Computed values

r2SCAN run on orthorhombic Pca2₁ Hf₀.₅Zr₀.₅O₂, (001) film at 0% biaxial strain, one quasi-random Hf16Zr16O64 cell (remark: not checked against measurements) finished: a-axis lattice parameter = 5.267 Å, b = 5.051 Å, c-axis length = 5.078 Å
r²SCAN+rVV10 run on orthorhombic Pca2₁ ZrO₂, (101) film at +3% biaxial strain (remark: not checked against measurements) finished: a-axis lattice parameter = 5.294 Å, b = 5.213 Å, c-axis length = 5.093 Å
r²SCAN+rVV10 run on Ca/Zr co-doped rocksalt Al₀.₇₅Sc₀.₂₅N with 4.17% Ca and 4.17% Zr on the cation sites, stress-free, one quasi-random Al32Sc12Zr2Ca2N48 cell (remark: not checked against measurements) finished: a-axis lattice parameter = 4.236 Å
LDA run on AlN (wurtzite), Sc content 37.5% of cation sites, stress-free, one quasi-random Al30Sc18N48 cell finished: a-axis lattice parameter = 3.268 Å, c-axis length = 4.907 Å
r2SCAN run on LiNbO₃ (space group R3c, rhombohedral), LiNbO3-type structure finished: a-axis length = 5.136 Å, unit cell dimension c = 13.883 Å; vs experimental value: a = 5.15, c = 13.867 Å (298 K)
PBEsol run on rutile TiO2 with 4 Sc for Ti and 4 Sb for Ti in 8 formula units, lowest arrangement found, stress-free, space group Cmmm, the ideal rutile cell's axes a ≤ b (remark: not checked against measurements) finished: cell length a = 4.767 Å, lattice constant b = 4.767 Å, cell length c = 3.140 Å, volume per formula unit = 35.63 Å³, maximum deviation of the cell angles from 90° = 2.4 degrees
r2SCAN run on layered hexagonal (held flat) Al0.67Sc0.33N with compensating vacancies on 4.17% of the cation sites and compensating vacancies on 4.17% of the N sites, stress-free, one quasi-random Al30Sc16N46 cell finished: a-axis lattice parameter = 3.445 Å, c-axis length = 4.282 Å
LDA run on Pca2₁ Hf₀.₅Zr₀.₅O₂ with 6.25% Si on the cation sites, (111) film at -1% biaxial strain, one quasi-random Hf15Zr15Si2O64 cell (remark: not checked against measurements) finished: a-axis lattice parameter = 5.215 Å, b = 4.945 Å, c-axis length = 4.968 Å